r2SCAN meta-GGA predicts that the Nb2Se–AlSb(001) interface has an interfacial energy of 0.52 J m-2.

r2SCAN meta-GGA gives the HfW2–6H-SiC(0001) interface an interfacial energy of 0.63 J m-2.